3C-SiC, point defect Ge_C, charge q = 0, n_def = 1×10²⁰ cm⁻³ by HSE06 (partly with r²SCAN force constants) + T-matrix and Boltzmann transport (remark: the same calculation in r2SCAN missed its lab check; may not be converged in the phonon mesh) => κ_ph at T = 200 K 316 W/mK, κ_ph at T = 400 K 178 W/mK, κ_ph at T = 600 K 128 W/mK